Computed values

Calculations on the wet-etch step in which HF, with H$_{3}$O⁺ present, breaks the Si-Si bond of SiF$_{2}$-Si on an edge of a ten-atom silicon cluster terminated by H (cluster model of the (100) Si face), in aqueous solution (reactants plus 3 explicit H2O, preformed etchant complex conc. 1 M, associative mechanism) with LC-ωPBE-D3(BJ)/SMD//B3LYP-D4 (remark: this method missed its lab check) yield a Gibbs energy of the reactant complex relative to the separated reactants (25 °C) of 35.8 kJ/mol, a Gibbs energy of the first transition state relative to the separated reactants (Si-F forms and H transfer, 25 °C) of 53.1 kJ/mol, a Gibbs energy of the first intermediate relative to the separated reactants (adduct, 25 °C) of 50.5 kJ/mol, a Gibbs energy of the second intermediate relative to the separated reactants (with the bond broken and a new group on the center, 25 °C) of 113.2 kJ/mol, a Gibbs energy of the third transition state relative to the separated reactants (2 H transfers, 25 °C) of 120.6 kJ/mol and a Gibbs energy of the product complex relative to the separated reactants (25 °C) of -64.7 kJ/mol. Calculations on Cu at an interstitial site complexed with O-site N in α-Al$_{2}$O$_{3}$ [R$\bar{3}$c, No. 167] (charge +2, spin 1, about C1 symmetry, nucleus: O with 4 Al at 1.86 to 1.99 Å, 4.59 Å from the atom with the most spin) with PBEsol on HSE06 geometries yield an isotropic ¹⁷O hyperfine coupling a of -3.64 MHz, an axial ¹⁷O hyperfine coupling b (A∥ = a + 2b) of -2.17 MHz, a quadrupole coupling eQVzz/h of ¹⁷O of 2.23 MHz and a net spin on the atom (in its Voronoi cell) of 0.026 electrons. With r2SCAN+rVV10, we obtain for palladium (111) surface, bare before adsorption, with 5.1 × 10¹⁴ F atoms/cm² adsorbed (A = 0.79 nm² per surface cell) (remark: from a provisional projection; its electronic state is in doubt; r2SCAN+rVV10's magnetism here may be an artefact) a mean ICOHP of the intact back bonds to Pd before the modification (surface Pd bonded to 1 F of the added atoms) of -0.91 eV and a mean ICOHP of the intact back bonds to Pd after the modification (surface Pd bonded to 1 F of the added atoms) of -0.85 eV. With r2SCAN meta-GGA, we obtain for C diffusion along the coincidence interface of Ru(0001) with N-terminated wurtzite AlN(000-1) (surface cell ratio 4:3, misorientation 30°, ε1 = 0.5% and ε2 = 0.5% in AlN) (remark: this method missed its lab check; an idealized interface) a migration barrier of the interstitial C (along [2-1-10]) of 1.55 eV and a migration barrier of the interstitial C (along [01-10]) of 1.55 eV. With HISS, we obtain for H interstitial (H_i) near the interface, o-Hf$_{0.5}$Zr$_{0.5}$O$_{2}$(100) on a-SiO$_{2}$ (o-Hf$_{0.5}$Zr$_{0.5}$O$_{2}$, d = 6.2 Å from interface 2, coordinated by 1 O for q = +1 and by 1 Hf + 1 Zr for q = -1) (remark: one site in one model; a metastable level in HSE06; the H stays a proton, with its electrons on the stack's own atoms; the same calculation in HSE06 missed its lab check) a transition level above valence band of orthorhombic Hf0.5Zr0.5O2 (0/-1) of 3.05 eV. Calculations on interstitial Be (Be$_{i}$) diffusion in cubic ZrN (zirconium nitride) [Fm$\bar{3}$m, No. 225] with r2SCAN meta-GGA yield a Bader charge of Be (at the transition state) of 1.52 e, a magnetic moment of Be (at the transition state) of 0 μB, a relaxation volume (at the transition state) of 10.4 Å³ and a shortest Be-N distance (at the transition state) of 1.56 Å. Calculations on a Ga atom (bonded to 4 O; 2.90 Å from the defect) at an O vacancy (charge 0; the missing O was bonded to 3 Ga; nearest metals Ga at 1.5 Å, Ga at 1.5 Å, Ga at 2.4 Å, Ga at 2.9 Å and Ga at 3.3 Å) in amorphous GaZnO_x (Ga/Zn = 5/1) with r2SCAN meta-GGA (remark: such values missed their lab check; a learned potential made the glass) yield a quadrupole coupling C_Q of ⁷¹Ga of 28.1 MHz and a field-gradient asymmetry η of 0.31. With rev-vdW-DF2, we obtain for the band of the umbrella of CH3 bonded to Si (one mode per cell) at the reacting site before the step Cl* + SiMe3* → SiMe3Cl (earlier: SiMe3Cl dissociates at its bond to Cl) on bare Mo(110) surface (A$_{cell}$ = 1.1 nm²) (remark: such values missed their lab check in r2SCAN+rVV10) a harmonic wavenumber of 1209 cm-1.